α-cristobalite SiO2(101) with 4.9 Q³ silanols/nm², C atom (in C4H10Al; bonded to 3 H and C; 1.5 Å above the adsorbate-free surface's top heavy atom) of the adsorbed product of the step O-H* + AlEt3 → O-AlEt2* + C2H6, at a coverage of 0.61/nm² by HSE06 ΔSCF on r2SCAN+rVV10 geometries (remark: its lab check passed, but had no case like this; the product may have lower forms) -> BE(C 1s) relative to E_vac of the surface prior to adsorption (single-line experimental calibration) 289.48 eV